{"compound": "ordered In₀.₅Ga₀.₅P(010) surface", "space_group": "No. 8", "system": "film 4.0 angstroms in thickness", "method": "r²SCAN", "electron affinity [eV]": 3.56}
{"compound": "CuNiTe", "system": "slab model of the (001) surface, thickness: approx. 12 Å, indexing: ordered cell", "method": "rVV10", "density of states within about 0.2 eV of the Fermi level [states/eV per atom]": 0.645}
{"compound": "ordered Sr₄As₀.₅P₂.₅", "space_group": "No. 82", "system": "neutral interstitial H (Hᵢ), 28 atoms per supercell", "method": "r²SCAN", "density of states within about 0.4 eV of the Fermi level [states/eV per atom]": 0.737}
{"compound": "ScSeCl", "space_group": "Pmmn", "method": "rVV10", "calculated smallest direct gap [eV]": 1.316}
{"compound": "CHfSZr(11-20) surface", "space_group": "No. 160", "system": "film 10.1 angstroms in thickness", "method": "HSE", "work function [eV]": 3.44}
{"compound": "Ba₂InPPb", "system": "slab model of the (010) surface, ca. 10 Å thick, in the ordered crystal's own setting, outermost In sites occupied by Al", "method": "HSEsol", "electron affinity [eV]": 2.80}
{"compound": "BaPtZn4", "space_group": "Pmma", "method": "GGA-PBEsol", "density of states within about 0.4 eV of the Fermi level [states/eV per atom]": 0.457}
{"compound": "CaGe₂P₂", "space_group": "No. 12", "method": "LAK", "density of states within about 0.4 eV of the Fermi level [states/eV per atom]": 0.089}
{"compound": "CS₄Sc₈", "space_group": "No. 166", "system": "Zr substitutional on Sc (Zr(Sc)) (4-fold site), with 3.12% zirconium", "method": "TM", "density of states within about 0.4 eV of the Fermi level [states/eV per atom]": 0.568}
{"compound": "AuInSr(010) surface", "space_group": "No. 62", "system": "film 7.1 angstroms in thickness", "method": "GGA-PBEsol", "work function [eV]": 3.29}
{"compound": "hexagonal GeSb₄Te₇", "method": "HSE", "calculated widest gap near the Fermi level [eV]": 0.575, "calculated gap between filled and empty levels [eV]": 0.575, "measured": "GeSb4Te7 (amorphous): optical gap 0.5 eV (film, optical transmission)"}
{"compound": "W7Mo5", "space_group": "C2/m", "system": "(100) surface, 20.0 Å film", "method": "GGA-PBEsol", "density of states within about 0.2 eV of the Fermi level [states/eV per atom]": 0.690}
{"compound": "AlAs₂Ga₂N(010) surface", "space_group": "No. 8", "system": "film 3.7 angstroms in thickness", "method": "r²SCAN", "electron affinity [eV]": 3.37}
{"compound": "LiO₂RbZn", "space_group": "No. 12", "method": "SevenNet-0 (machine-learned potential)", "remark": "without LO-TO splitting", "highest zone-center phonon frequency [cm⁻¹]": 548}
{"compound": "InMg₈", "space_group": "No. 139", "system": "neutral interstitial B (Bᵢ), 27 atoms per supercell", "method": "r2SCAN+SOC", "density of states within about 0.4 eV of the Fermi level [states/eV per atom]": 0.337}
{"compound": "ordered Mg₀.₂₅Cd₀.₇₅Te", "space_group": "No. 6", "system": "neutral vacancy on the Cd sublattice (V(Cd)) (site 1 of 3), 32 atoms per supercell", "method": "WC", "remark": "doubtful: the moment doesn't fit the electron count, so bands are partly filled on this k-mesh", "net spin moment of the cell [μB]": 1.23, "largest spin moment on one atom [μB]": 0.215}